Computed values

* geminally hydroxylated α-quartz SiO$_{2}$(0001) (9.7 silanols per nm²) after 0.7 OH per nm² have been replaced with F, A = 1.44 nm² per surface cell: r²SCAN+rVV10 (remark: from a provisional projection) mean F-Si ICOHP (added F bonded to 1 Si) -8.74 eV, mean F-Si bond order ICOBI (added F bonded to 1 Si) 0.64
* initially bare Si0.5Ge0.5(100), with buckled dimers (p(2×2)), after adsorbing 13.1 F per nm², A = 1.23 nm² per surface cell: r²SCAN+rVV10 (remark: a rebuilt layer, which a real surface needn't reach; from a provisional projection; one random arrangement of the alloy) mean F-Si ICOHP (added F bonded to 1 Si) -8.67 eV, mean F-Si bond order ICOBI (added F bonded to 1 Si) 0.68
* initially clean β-Si$_{3}$N$_{4}$(10-10) surface after adsorption of 6.8 HF molecules per nm², A = 1.32 nm² per surface cell: r²SCAN+rVV10 (remark: a rebuilt layer, which a real surface needn't reach; from a provisional projection) mean F-Si ICOHP (added F bonded to 1 Si) -8.77 eV, mean F-Si bond order ICOBI (added F bonded to 1 Si) 0.65
* Si(100)(2×1)-H (one H atop each dimer atom) with 0.8 F per nm² substituted for H, A = 1.18 nm² per surface cell: r²SCAN+rVV10 (remark: from a provisional projection) mean F-Si ICOHP (added F bonded to 1 Si) -7.95 eV, mean F-Si bond order ICOBI (added F bonded to 1 Si) 0.65